Task: estimate the r²SCAN result for YNi4Si in Cmmm.
Answer: electron-phonon coupling constant λ 0.265 and electrons' mean free path at 300 K 8.437 nm

Task: estimate the HSE06 result for BaPt$_2$Cd in R-3m.
Answer: calculated band gap 0.0 eV